DFT results

(11-20)-oriented rhombohedral RuCuZn2 surface (R-3m, #166), 13.4 Å film by optPBE-vdW => WF 4.35 eV
(100)-oriented tetragonal HfCuSiAs surface (P4/nmm, #129), 5.4 Å film by r2SCAN+SOC => WF 4.73 eV
In2GaP2As (P-3m1), (10-10) surface, 9.9 Å film by r²SCAN => WF 4.22 eV
(110)-oriented tetragonal RhPd5 surface (P4/mmm, #123), 7.7 Å film by r2SCAN+SOC => WF 5.09 eV
(11-20)-oriented rhombohedral Y2TeS surface (R3m, #160), 7.9 Å film by HSE => WF 3.20 eV
(010)-oriented orthorhombic CrMoAs2 surface (Pmc2_1, #26), 18.7 Å film by GGA-PBEsol => WF 3.54 eV
(001)-oriented orthorhombic Pt2Cu surface (Cmcm, #63), 7.7 Å film by HSE => WF 5.28 eV
(100)-oriented monoclinic Ti2Mo3 surface (C2/m, #12), 19.0 Å film by r2SCAN+rVV10 => WF 3.56 eV
(0001)-oriented rhombohedral Au surface (R-3m, #166), 4.8 Å film by r²SCAN (remark: doubtful) => WF 5.57 eV [experimental value: Au (Fm-3m): work function 5.31 eV (photoelectric)]
MgYAu2 (P4/mmm), (110) surface, 4.8 Å film by WC => WF 3.54 eV
(110)-oriented orthorhombic Pt3Ag7 surface (Pmm2, #25), 9.2 Å film by HSE12s => WF 4.72 eV
(11-20)-oriented rhombohedral MoNi2Si3 surface (R3m, #160), 5.6 Å film by r²SCAN => WF 4.54 eV